{"formula": "splitting of surface-bound BHN(C(CH3)(NCH3))(CH3) into surface-bound BN(C(CH3)(NCH3))(CH3) and one hydrogen adatom on the (10-15) face of ruthenium", "xc": "r²SCAN+rVV10//rev-vdW-DF2", "remark": "not checked against measurements; a bond is so stretched that an adsorbate may be little more than its pieces", "ΔE_rxn (species adsorbed separately) [eV]": -0.51}
{"formula": "clean Mo(110) surface", "case": "reaction Mo(NtBu)2(NMe2)2 → Mo(NtBu)2(NMe2)* + NMe2* (Mo(NtBu)2(NMe2)2 = bis(tert-butylimido)bis(dimethylamido)molybdenum) at a full inhibitor layer of acetic acid (bound by AcOH → C2H3O* + O* + ½ H2; 3.9 per nm²), 1.54 nm² supercell", "xc": "r²SCAN+rVV10", "remark": "not checked against measurements", "ΔE_rxn (separated reactants → adsorbed products) [eV]": 0.64}